[DFT-PBEsol] fcc-Cu bicrystal with interstitial C at the asymmetric Σ27 (1 -4 1)/(-11 -4 5) interface, 35.4° misorientation, site ranked 1 of 65 by stability with a machine-learned interatomic potential (1 = most stable), 1.23 solute atoms/nm² (remark: not checked against measurements; the solute changed the boundary's structure; includes a gain of the host's own): E_seg relative to the most stable site in bulk Cu (negative if bound) = -0.96 eV
[RPBE//rev-vdW-DF2] adsorbed CHCCH on Si-terminated TaSi2(10-12) (remark: the same calculation in rev-vdW-DF2 missed its lab check; the surface itself rearranges): formation energy with CH4(g) and H2(g) as reference states = 4.13 eV
[hybrid DFT (HSE06)] 4H-SiC (space group P63mc), O on C's site next to a vacancy of C, 4H polytype, charge +1, spin 1/2, on the hexagonal site of C and the quasi-cubic site of C, about Cs symmetry, nucleus: Si with 2 C at 2.02 to 2.03 Å and 3 Si at 2.35 to 2.63 Å, 2.62 Å from the atom with the most spin (remark: the isotropic part lacks core polarization): smallest-magnitude principal value of the ²⁹Si hyperfine tensor = 79.3 MHz, intermediate-magnitude principal value of the ²⁹Si hyperfine tensor = 98.6 MHz, largest-magnitude principal value of the ²⁹Si hyperfine tensor = 110 MHz
[DFT (r2SCAN)] O vacancy near the interface of HfO2/SiO2 on Si(110), 0.5 Å into the amorphous SiO2 from interface 1, the upper (110) face of Si against SiO2, total charge 0, reaction: Si-Si + H2 → Si-H + H-Si (remark: one path at one site in one model; not checked against measurements): initial-state energy relative to the isolated neutral site and gas-phase H2 = 0.81 eV, relative energy of the transition state (zero: separated neutral site and H2 gas molecule) = 1.99 eV, EFS − E(site⁰) − E(H2, gas) = 0.08 eV
[ωB97M-V//ωB97X-D3(BJ)] gas-phase dissociative electron attachment e⁻ + SiEt4 → SiEt3 + C2H5⁻ (remark: not checked against measurements): thermodynamic threshold energy at 0 K = 4.09 eV
[PBE0-D3(BJ)] gas-phase reaction Ti(NEtMe)4 → TiH(NEtMe)3 + MeN=CHMe (remark: not checked against measurements): 298 K reaction enthalpy = 178.4 kJ mol⁻¹, reaction entropy ΔSr (298 K, 1 bar) = 169 J/(mol K)
[PBEsol + Landauer transport] Zn segregated to the Σ17 (530)[001] symmetrical tilt grain boundary in body-centered cubic Mo, substitutional at Mo site, 1.15 solute atoms/nm² (remark: the same calculation in r2SCAN missed its lab check on pure metals' clean boundaries; may not be converged): segregation-induced change in GB specific resistance = -0.025 fΩ m², resistance–area product (RA) = 0.786 fΩ m², 1 − T̄ (T̄ = mean electron transmission probability) = 49.3 %, Landauer conductance per unit area = 0.6271 ×10¹⁵ S/m²
[DFT (r2SCAN)] amorphous ternary oxide containing gallium and zinc in a mole ratio of 2 to 1, Ga atom (bonded to 6 O; 2.93 Å from the defect) at interstitial H (charge -1; as a hydroxyl; nearest metals Zn at 2.4 Å, Zn at 2.5 Å, Zn at 2.6 Å, Zn at 2.8 Å and Ga at 2.8 Å) (remark: not checked against measurements; a learned potential made the glass; metals trap two of the electrons, and in HSE06 such forms are almost never as stable as charge +1; includes a lasting rearrangement of the glass; without the cell's charged background, about 0.2 eV higher per unit of positive charge; with the core hole its sign may differ): Ga 1s BE shift (initial state only) vs. mean Ga BE of the defect-free film = -0.56 eV, initial-state chemical shift of the Ga 1s XPS binding energy from the same atom's defect-free value = -0.25 eV
[hybrid DFT (HSE06)] nitrided-SiO2/Si(110), Si dangling bond (backed by three Si, a centre of the Pb family) near the interface, at a depth of 1.0 Å in the Si from interface 2 (remark: one site in one model; this method missed its lab check): a_iso (29Si, atom with the most spin, q = 0) = -252.5 MHz
[transition-state theory on r2SCAN+rVV10] otherwise clean Si(111)-2x2 adatom structure, reaction CH3* + H* → CH4(g) (recombinative desorption) at an adatom and the nearest rest atom (Si-CH3 and Ge-H), 1.54 nm² surface cell (remark: this method missed its lab check on barriers): log10 k (k in s⁻¹) at 400 °C = -5.4, log10 k (k in s⁻¹) at 600 °C = -0.5, log10 k (k in s⁻¹) at 800 °C = 2.6, log10 k (k in s⁻¹) at 1000 °C = 4.7
[r2SCAN ΔSCF on r2SCAN+rVV10 geometries] bare GaN(10-10) surface, C atom (bonded to 2 H, O and C) of intact adsorbed EtOH, surface coverage 1.01 nm⁻² (remark: its lab check passed, but had no case like this; at best metastable, as a reacted form is lower): EB(C 1s) (adsorbate-free surface E_vac = 0, calibrated to one experimental line) = 291.61 eV
[transition-state theory on rev-vdW-DF2//r2SCAN+rVV10] amorphous MoO3, OH coverage 4.1 nm⁻² (native MoOx model), reaction [C4H9S]* + Hf(NMe2)4 → NMe2* + [C4H9S]Hf(NMe2)3 (Hf(NMe2)4 = tetrakis(dimethylamido)hafnium) at a full inhibitor layer of butanethiol (bound by BuSH + OH* → C4H9S* + H2O; 4.1 per nm²), less one molecule per cell,, 1.46 nm² supercell, gas pressure 10 Pa (remark: not checked against measurements; in the adsorbed product the ligand only bridges to the surface; no saddle was found; one patch of a glass that a learned potential made; the products lie above the transition state; with estimated vibrations): common logarithm of the net per-site reaction rate in s⁻¹ at 150 °C, competition from other reactions ignored = -6.1, common logarithm of the net per-site reaction rate in s⁻¹ at 250 °C, competition from other reactions ignored = -4.6, common logarithm of the net per-site reaction rate in s⁻¹ at 350 °C, competition from other reactions ignored = -4.1
[rev-vdW-DF2] an adlayer of NO on Co/Si-terminated CoSi2(110), 1.21 nm² cell (remark: a forced packing, past saturation): work function for an areal density of 12.4 adsorbates per nm² = 6.06 eV, mean Bader partial charge summed over each adsorbate, at 12.4 adsorbates per square nanometer = -0.74 e
[DFT (r2SCAN)] Mn-for-Al substitution at the Σ5 (310)[001] symmetric tilt grain boundary in RhAl of CsCl type, substitutional at an Al site 1.9 Å from the GB plane, one solute per 0.84 nm² (remark: not checked against measurements): energy change on moving the solute from a substitutional site in bulk RhAl to the segregation site = 0.12 eV
[rev-vdW-DF2 with HSE06 band edges] magnesium oxide (MgO), Ti on the Mg site, chemical potentials referenced to the elemental phases (remark: not checked against measurements): formation energy ΔEf with the Fermi level at the center of the bandgap = 0.06 eV, ground-state defect charge for EF − EV = Eg/2 = 2 e
[HSE06 on r2SCAN geometries] amorphous In-Zn oxide (In:Zn = 1:3), O atom (bonded to 1 In and 3 Zn; 3.06 Å from the defect) at an O vacancy (charge 0; the missing O was bonded to 3 In and 1 Zn; nearest metals In at 2.0 Å, In at 2.0 Å, In at 2.7 Å, Zn at 2.7 Å and Zn at 2.9 Å) (remark: such values missed their lab check; a learned potential made the glass; it may ionize in a larger cell; the sign means little, as η is near 1): ¹⁷O NMR quadrupolar coupling parameter C_Q = 3.43 MHz